Calculated properties

At the LAK level, a neutral interstitial C atom in SrPtGa [#187] (supercell size: 24 atoms) shows a DOS near E_F (about ±0.4 eV) of 0.582 states/eV per atom.
According to MS-B86bl, Sr4MgZn3 [I4/mmm] has a DOS near E_F (about ±0.4 eV) of 0.770 states/eV per atom.
According to PBEsol, Zr-site Sc in ZrMn4In [#216] (1 out of 4) has a DOS near E_F (about ±0.4 eV) of 1.308 states/eV per atom, a DOS spin polarization near E_F of 21.33 %, a net μ_spin per cell of 6.522 μ_B and a highest spin moment of any atom of 0.822 μ_B.
According to r2SCAN+SOC, a neutral Cu-on-Zn antisite (site 1 of 3) in TaCu4Zn5 [P4/mmm] (40-atom cell) has a DOS near E_F (about ±0.4 eV) of 0.287 states/eV per atom.